Compound	Space group	Case	Functional	Remark	Result
amorphous ScSi	-	melt-quenched	r2SCAN on PBEsol geometries	a learned potential made the glass	approximate scandium share of the summed partial densities of states at the Fermi energy 88 %; approximate silicon share of the summed partial densities of states at the Fermi energy 12 %
cubic zirconium nitride	Fm-3m, cubic	randomly distributed Zr vacancies, 12.0 defects per 100 lattice sites, i.e. 24% of the Zr sublattice	r2SCAN on PBEsol geometries	-	estimated relative weight of Zr states in the Fermi-level PDOS 76 %; estimated relative weight of N states in the Fermi-level PDOS 24 %
cubic molybdenum	Im-3m, cubic	B atoms dispersed at random in the lattice interstices, defect-to-lattice-site ratio 6.0:100	r2SCAN on PBEsol geometries	-	estimated relative weight of Mo states in the Fermi-level PDOS 99 %; estimated relative weight of B states in the Fermi-level PDOS 1 %
NiSi	Pnma	randomly placed B atoms on Si sites, 3.1 per 100 lattice sites, or 6% of the Si sites	r2SCAN on PBEsol geometries	-	estimated relative weight of Ni states in the Fermi-level PDOS 80 %; estimated relative weight of Si states in the Fermi-level PDOS 18 %; estimated relative weight of B states in the Fermi-level PDOS 1 %
monoclinic AuAl	P2_1/m, monoclinic	randomly distributed Au_Al substitutional defects, 6.0 defects per 100 lattice sites, i.e. 12% of the Al sublattice	r2SCAN on PBEsol geometries	the perfect host distorts too; a cell changed shape, which a film might not allow	estimated relative weight of Al states in the Fermi-level PDOS 21 %; estimated relative weight of Au states in the Fermi-level PDOS 79 %
cubic cobalt disilicide	Fm-3m, cubic	randomly distributed P_Si substitutional defects, 5.8 defects per 100 lattice sites, i.e. 9% of the Si sublattice	r2SCAN on PBEsol geometries	-	estimated relative weight of Co states in the Fermi-level PDOS 78 %; estimated relative weight of Si states in the Fermi-level PDOS 20 %; estimated relative weight of P states in the Fermi-level PDOS 2 %
cubic hafnium nitride	Fm-3m, cubic	randomly distributed Ta_Hf substitutional defects, 2.9 defects per 100 lattice sites, i.e. 6% of the Hf sublattice	r2SCAN on PBEsol geometries	-	estimated relative weight of Hf states in the Fermi-level PDOS 74 %; estimated relative weight of N states in the Fermi-level PDOS 17 %; estimated relative weight of Ta states in the Fermi-level PDOS 9 %
orthorhombic Al2Ti	Cmmm, orthorhombic	randomly distributed Al vacancies, 6.2 defects per 100 lattice sites, i.e. 9% of the Al sublattice	r2SCAN on PBEsol geometries	-	estimated relative weight of Ti states in the Fermi-level PDOS 92 %; estimated relative weight of Al states in the Fermi-level PDOS 8 %